We ran r2SCAN+rVV10 on the etch step *TiI + *I → TiI2(g) (the Ti is an adatom, and takes I from the terrace) on Ti(0001) with a terrace I density of 3.4 per nm² (in-plane supercell area: 1.19 nm2) (remark: not checked against measurements; r2SCAN+rVV10's magnetism here may be an artefact; the product is barely a minimum; the saddle may be that of another motion) and found that its transition-state energy relative to the adsorbed products is 0.02 eV.

When a defect pair of interstitial C and a vanadium atom occupying a Si lattice site in 4H-SiC (4H polytype, charge +2, spin 1/2, on the quasi-cubic site of Si, about Cs symmetry, nucleus: C with 1 C at 1.44 Å and 3 Si at 1.90 to 1.99 Å, 2.92 Å from the atom with the most spin) is calculated with DFT-HSE06, the isotropic HFCC for ¹³C is -2.86 MHz, the ¹³C anisotropic hyperfine parameter b (A∥ = a + 2b) is 4.10 MHz, the site spin magnetisation (Voronoi-cell integration) is 0.035 electrons and the p-orbital spin population in the atom's PAW sphere is 0.016 electrons.

We ran harmonic transition-state theory on rev-vdW-DF2 on the reaction Si2Cl6* → SiCl2SiCl3* + Cl* on Ni-terminated δ-Ni2Si(100) (axes b < a < c) precovered with 3.8 Cl per nm² (periodic surface cell of 1.05 square nanometres) (remark: this method missed its lab check on clean surfaces' barriers; the layer rearranges into a higher form than its reference, and a lower one may exist; any barrier to entering the layer is left out; DFT didn't follow the whole path; may be too fast, as any rise to the separated fragments isn't counted) and found that its log10 of the reactive sticking probability at 300 °C, assuming no blocking by the layer is -0.4.

We ran binary-encounter-Bethe (BEB) theory on G0W0 levels//ωB97X-D3(BJ) on gaseous AlHBr (name: bromohydridoaluminium) (remark: not checked against measurements) and found that its Maxwellian electron-impact ionization rate coefficient at Te = 2 eV is 4.6e-16 m³/s, its Maxwellian electron-impact ionization rate coefficient at Te = 3 eV is 3.2e-15 m³/s, its Maxwellian electron-impact ionization rate coefficient at Te = 5 eV is 1.8e-14 m³/s and its Maxwellian electron-impact ionization rate coefficient at Te = 10 eV is 7.6e-14 m³/s.

We ran DFT-r2SCAN on a free-standing 1.28 nm thick (001) film of RhSi (Pnma) (16 atomic layers, both faces Si-terminated and cut 0.93 Å above the next Rh layer, 300 K, current along [100]) (remark: not checked against measurements) and found that its ballistic electrical conductance per unit transverse length is 2.78 G₀/nm, its specific ballistic conductance Gb/A is 0.169 ×10¹⁵ S/m², its ballistic G/A as a fraction of the bulk value is 1.44 and its conductivity relative to bulk at the same constant relaxation time is 1.60.

We ran HSE06 on r2SCAN geometries on a Zn atom (bonded to 5 O; 3.53 Å from the defect) at an O vacancy (charge 0; the missing O was bonded to 4 Zn; nearest metals Zn at 1.5 Å, Zn at 1.8 Å, Zn at 1.9 Å, Zn at 2.5 Å and Zn at 3.3 Å) in amorphous Ga-Zn-O with Ga:Zn = 1:5 (remark: such values missed their lab check; a learned potential made the glass; the sign means little, as η is near 1) and found that its nuclear quadrupole coupling constant C_Q of ⁶⁷Zn is -7.5 MHz.

When HCO adsorbate on Ru(10-15) with a preadsorbed Me-amd density of 2.4 nm⁻² (1.69 nm² cell, Me-amd: N,N'-dimethylacetamidinate) is calculated with r2SCAN+rVV10//rev-vdW-DF2 (remark: the same calculation in rev-vdW-DF2 missed its lab check on clean surfaces; an adsorbed state may be short-lived), the formation energy taking CH4(g), H2O(g) and H2(g) as reference states is 0.81 eV.

When a Pd atom occupying a Ga lattice site (Pd_{Ga}) in GaN (gallium nitride) (charge +1, spin 1, about C3v symmetry, nucleus: Ga with 4 N at 1.94 to 1.99 Å, 5.14 Å from the atom with the most spin) is calculated with r2SCAN on HSE06 geometries (remark: the isotropic part lacks core polarization; in a test radical the isotropic part was over 25% off the all-electron value), the Fermi contact term for ⁶⁹Ga is -3.18 MHz and the ⁶⁹Ga anisotropic hyperfine parameter b (A∥ = a + 2b) is 0.07 MHz.

When a Ru atom occupying a Ti lattice site (Ru_{Ti}) in tetragonal TiSrO3 (I4/mcm, tetragonal) (total magnetic moment 3 μB for q = +1 and 2 μB for q = 0) is calculated with DFT-r2SCAN (remark: depends on the cell's size; may include a distortion of the host itself; such values missed their lab check), the relaxation energy in charge state +1, from the equilibrium geometry of charge state 0 is 0.74 eV, the HR factor, q = +1, starting at the q = 0 geometry is 16, the 1D effective phonon energy ħΩ, charge +1, +1/0 CCD is 35 meV, the relaxation energy in charge state 0, from the equilibrium geometry of charge state +1 is 0.71 eV, the HR factor, q = 0, starting at the q = +1 geometry is 15 and the 1D effective phonon energy ħΩ, charge 0, +1/0 CCD is 36 meV.

We ran optB88-vdW//rev-vdW-DF2 on the reaction Co(iPr-dad)2* → Co(CH3CH(CH3)NCHCNCH(CH3)CH3)(iPr-dad)* + H* on Si-terminated CoSi2(111) precovered with 16.1 Si per nm² (1.49 nm² cell, iPr-dad: 1,4-diisopropyl-1,4-diazabutadiene) (remark: the same calculation in rev-vdW-DF2 missed its lab check on clean surfaces' barriers; the barrier may be too high, as the path starts above the reactants' lowest state; it binds differently on the clean surface) and found that its change in apparent activation energy relative to the clean surface, both measured from the gas phase is 0.08 eV.

When a La atom occupying a Hf lattice site (La_{Hf}) in ferroelectric orthorhombic HfO2 (charge 0, spin 1/2, about C1 symmetry, nucleus: O with 3 Hf at 2.11 to 2.24 Å and 1 La at 2.43 Å, 4.66 Å from the atom with the most spin) is calculated with r2SCAN on HSE06 geometries (remark: a lower, rearranged state exists; the electron may be partly the host's own; in a test radical the isotropic part was over 25% off the all-electron value), the isotropic hyperfine interaction with the oxygen-17 nucleus is -5.16 MHz and the ¹⁷O dipolar hyperfine coupling T (A∥ = a_iso + 2T) is -4.55 MHz.

We ran DFT-r2SCAN on intermetallic CuBe (Pm-3m, cubic) (shear plane (112), shear direction [-1-11], remaining stresses zero) (remark: the structure may change to another form before the highest stress) and found that its τ_true(γ = 24.5%) is 4.25 GPa, its τ_true(γ = 26.2%) is 4.30 GPa, its τ_true(γ = 28%) is 4.53 GPa, its τ_true(γ = 28.6%) is 4.61 GPa, its τ_true(γ = 29.2%) is 4.63 GPa and its τ_true(γ = 30.3%) is 4.56 GPa.

We ran binary-encounter-Bethe (BEB) theory on G0W0 levels//ωB97X-D3(BJ) on gaseous Ge(OMe) (name: methoxogermanium) (remark: not checked against measurements) and found that its Maxwellian electron-impact ionization rate coefficient at Te = 2 eV is 8.3e-16 m³/s, its Maxwellian electron-impact ionization rate coefficient at Te = 3 eV is 4.1e-15 m³/s, its Maxwellian electron-impact ionization rate coefficient at Te = 5 eV is 1.8e-14 m³/s and its Maxwellian electron-impact ionization rate coefficient at Te = 10 eV is 7.4e-14 m³/s.

We ran r2SCAN ΔSCF on a defect pair of an Y atom occupying a Hf lattice site and a Ti atom occupying a Hf lattice site (Y_{Hf}–Ti_{Hf}) in HfSiO4 (I4_1/amd, tetragonal) (charge -1, atom: Ti with 8 O at 1.98 to 2.37 Å, part of the defect) (remark: such values missed their lab check, which had only other elements) and found that its Ti 2p core-level binding energy shift relative to substitutional Ti on the Hf site in charge state 0 is -0.31 eV, its Ti 2p initial-state CLS vs. Ti_Hf (q = 0) is -0.34 eV and its final-state contribution to the Ti 2p core-level shift relative to Ti on the Hf site in charge state 0 is 0.03 eV.

We ran RPBE on a single Mg adatom on Pd(111) (remark: the same calculation in r2SCAN+rVV10 missed its lab check on barriers; the slab's magnetism may be an artefact) and found that its lowest hopping diffusion barrier is 0.077 eV.

When a Sc atom occupying an Al lattice site (Sc_{Al}) in alpha-Al2O3 (+1 charge state, S = 1/2, symmetry close to C1) is calculated with PBEsol on HSE06 geometries, the net spin magnetization summed over all Al sites is -0.01 electrons, the net spin magnetization summed over all O sites is 1.01 electrons and the net spin magnetization summed over all Sc sites is 0.00 electrons.